Computed values

Compound; Space group; Case; Method; Remark; Result
Hf3Zr2N4; C2/m; He interstitial; r²SCAN; -; "binding energy for single-He insertion -2.92 eV; relaxation volume of one He interstitial 4.8 Å^3; change in total magnetic moment of the cell on adding one He atom 0.00 Bohr magnetons"
Sc2C; R-3m; He interstitial; r²SCAN; -; "binding energy for single-He insertion -1.48 eV; relaxation volume of one He interstitial 5.3 Å^3; change in total magnetic moment of the cell on adding one He atom -0.14 Bohr magnetons"
SrNiAl2; Cmcm; He interstitial; r²SCAN; in a cell of 16 atoms; "binding energy for single-He insertion -1.17 eV; relaxation volume of one He interstitial 8.1 Å^3"
Zr2TiC2; C2/m; He interstitial; r²SCAN; -; "binding energy for single-He insertion -2.07 eV; relaxation volume of one He interstitial 4.4 Å^3; change in total magnetic moment of the cell on adding one He atom 0.07 Bohr magnetons"
C49 TiSi2; Cmcm; He interstitial; r²SCAN; -; "binding energy for single-He insertion -4.08 eV; relaxation volume of one He interstitial 10.1 Å^3; change in total magnetic moment of the cell on adding one He atom 0.00 Bohr magnetons"
ScZr3N; Pm-3m; interstitial He; r²SCAN; -; "binding energy for single-He insertion -2.36 eV; relaxation volume of one He interstitial 5.5 Å^3; change in total magnetic moment of the cell on adding one He atom 0.00 Bohr magnetons"
Zr2V2C3; C2/m; He interstitial; r²SCAN; -; "binding energy for single-He insertion -2.44 eV; relaxation volume of one He interstitial 4.3 Å^3; change in total magnetic moment of the cell on adding one He atom 0.00 Bohr magnetons"
MgSi23; Pm-3n; He interstitial; r²SCAN; -; "binding energy for single-He insertion -0.04 eV; relaxation volume of one He interstitial 0.0 Å^3; change in total magnetic moment of the cell on adding one He atom 0.00 Bohr magnetons"
Zr2AlN; P63/mmc; interstitial He; r²SCAN; -; "binding energy for single-He insertion -2.08 eV; relaxation volume of one He interstitial 5.4 Å^3; change in total magnetic moment of the cell on adding one He atom 0.00 Bohr magnetons"
V5C2; C2/c; He interstitial; r²SCAN; in a cell of 14 atoms; "binding energy for single-He insertion -3.47 eV; relaxation volume of one He interstitial 14.9 Å^3"
ThS; Fm-3m; He interstitial; r²SCAN; in a cell of 16 atoms; "binding energy for single-He insertion -2.21 eV; relaxation volume of one He interstitial 6.5 Å^3"
Pt3Sn2Sb4; Pm; interstitial He; r²SCAN; -; "binding energy for single-He insertion -1.46 eV; relaxation volume of one He interstitial 5.7 Å^3; change in total magnetic moment of the cell on adding one He atom 0.00 Bohr magnetons"
ScHf5; P-62m; interstitial He; r²SCAN; -; "binding energy for single-He insertion -2.56 eV; relaxation volume of one He interstitial 7.4 Å^3; change in total magnetic moment of the cell on adding one He atom 0.00 Bohr magnetons"
pyrochlore Lu2Ru2O7; -; He interstitial; r²SCAN; -; "binding energy for single-He insertion -1.31 eV; relaxation volume of one He interstitial 2.8 Å^3; change in total magnetic moment of the cell on adding one He atom 0.00 Bohr magnetons"
Hf2Al4C5; R-3m; He interstitial; r²SCAN; -; "binding energy for single-He insertion -1.95 eV; relaxation volume of one He interstitial 3.1 Å^3; change in total magnetic moment of the cell on adding one He atom 0.00 Bohr magnetons"
delta-Ni2Si; -; He interstitial; r²SCAN; -; "binding energy for single-He insertion -4.62 eV; relaxation volume of one He interstitial 12.8 Å^3; change in total magnetic moment of the cell on adding one He atom 0.00 Bohr magnetons"
Mg5Ag3; I4/mcm; interstitial He; r²SCAN; in a cell of 16 atoms, sensitive to the k-mesh; binding energy for single-He insertion -2.03 eV
hexagonal Ti5Si3; -; He interstitial; r²SCAN; -; "binding energy for single-He insertion -2.22 eV; relaxation volume of one He interstitial 4.7 Å^3; change in total magnetic moment of the cell on adding one He atom 0.00 Bohr magnetons"
MgRu2O6; P42/mnm; interstitial He; r²SCAN; -; "binding energy for single-He insertion -1.46 eV; relaxation volume of one He interstitial 2.1 Å^3; change in total magnetic moment of the cell on adding one He atom 0.00 Bohr magnetons"
HfTiC2; R-3m; He interstitial; GGA-PBEsol; -; "binding energy for single-He insertion -4.85 eV; relaxation volume of one He interstitial 6.1 Å^3; change in total magnetic moment of the cell on adding one He atom 0.00 Bohr magnetons"
GdGaO3; Pnma; interstitial He; r²SCAN; -; "binding energy for single-He insertion -2.12 eV; relaxation volume of one He interstitial 5.0 Å^3; change in total magnetic moment of the cell on adding one He atom 0.00 Bohr magnetons"
WCo7; P-6m2; He interstitial; r²SCAN; -; "binding energy for single-He insertion -4.50 eV; relaxation volume of one He interstitial 8.5 Å^3; change in total magnetic moment of the cell on adding one He atom 1.85 Bohr magnetons"
ScGa2; Imma; He interstitial; r²SCAN; in a cell of 12 atoms; "binding energy for single-He insertion -2.24 eV; relaxation volume of one He interstitial 13.0 Å^3"
SrNb4O6; P4/mmm; interstitial He; r²SCAN; -; "binding energy for single-He insertion -1.21 eV; relaxation volume of one He interstitial 3.4 Å^3; change in total magnetic moment of the cell on adding one He atom 0.00 Bohr magnetons"
ScNiCu; Cmcm; interstitial He; r²SCAN; -; "binding energy for single-He insertion -2.27 eV; relaxation volume of one He interstitial 6.0 Å^3; change in total magnetic moment of the cell on adding one He atom 0.00 Bohr magnetons"
PtGeTe; P213; He interstitial; r²SCAN; in a cell of 12 atoms; "binding energy for single-He insertion -1.86 eV; relaxation volume of one He interstitial 6.2 Å^3"
LaIrCu; Imma; He interstitial; r²SCAN; -; "binding energy for single-He insertion -2.50 eV; relaxation volume of one He interstitial 7.4 Å^3; change in total magnetic moment of the cell on adding one He atom 0.00 Bohr magnetons"
Ca3Pt3Ga; Cmcm; He interstitial; r²SCAN; -; "binding energy for single-He insertion -1.10 eV; relaxation volume of one He interstitial 4.5 Å^3; change in total magnetic moment of the cell on adding one He atom 0.00 Bohr magnetons"
Ti3Ga2N; P4132; He interstitial; r²SCAN; -; "binding energy for single-He insertion -3.51 eV; relaxation volume of one He interstitial 7.2 Å^3; change in total magnetic moment of the cell on adding one He atom 0.00 Bohr magnetons"
HfO2; Pca21; interstitial He; r²SCAN; -; "binding energy for single-He insertion -1.81 eV; relaxation volume of one He interstitial 4.0 Å^3; change in total magnetic moment of the cell on adding one He atom 0.00 Bohr magnetons"
La3Co; Pnma; interstitial He; r²SCAN; -; "binding energy for single-He insertion -1.13 eV; relaxation volume of one He interstitial 8.6 Å^3; change in total magnetic moment of the cell on adding one He atom -0.16 Bohr magnetons"
ScTi2Al5; I4/mmm; interstitial He; r²SCAN; -; "binding energy for single-He insertion -2.93 eV; relaxation volume of one He interstitial 8.0 Å^3; change in total magnetic moment of the cell on adding one He atom 0.65 Bohr magnetons"